PBE run on WTiV2O8 in P2/m, uniaxial strain ∥ [001]: +3% finished: cell volume per atom = 11 Å³ per atom
PET-OMat-S (machine-learned potential) run on ZrWN2 in R-3m finished: cell volume per atom = 11 Å³ per atom
r²SCAN+D3(BJ) run on SnO2 in Fd-3m finished: calculated lowest direct band-gap energy E_dir = 2.635 eV [experimental value: SnO2 (P42/mnm): band gap 3.6 eV (n-type)]
r²SCAN run on Y4AgHg2Ga in R-3m finished: ΔHf = -0.6 eV per atom
PET-OMAD-S (machine-learned potential) run on Al3P2Sb in P3m1 finished: Hill shear modulus = 33.88 GPa, VRH Young's modulus = 87.41 GPa, C11 = 115.3 GPa, C12 = 49.74 GPa, C13 = 38.68 GPa, C33 = 140.6 GPa
MACE-MPA-0 (machine-learned potential) run on Pt3Fe2Ni in Pmm2 (remark: without LO-TO splitting) finished: ω_max(Γ) = 210 cm^-1
LDA run on Zr3NbMo2N6 in Cm, ε_biax = +1% in the (010) plane finished: calculated E_gap = 0.0 eV
PBE0@PBE run on Ag3AsO3 in R3c finished: calculated lowest direct band-gap energy E_dir = 3.982 eV
PBEsol+D3 run on Ga2PAs in Pmn21, +2% biaxial strain in the (001) plane finished: calculated E_gap = 0.8 eV [experimental value: unstrained GaP0.5As0.5 (alloy, F-43m): band gap 2.05 eV]
PBE run on GaAlO3 in Cm, ε_biax = -2% in the (010) plane finished: energy relative to the unstrained structure = 10.31 meV per atom, average of the two in-plane principal stresses (tension taken as positive) = -7.845 GPa
PBE run on TaMnFe4 in P-6m2, in the VMnFe4 lattice finished: magnetic moment = 1.3 μ_B/atom
PBEsol run on AgCuAl in P3m1, 9 GPa finished: cell volume per atom = 14 Å³ per atom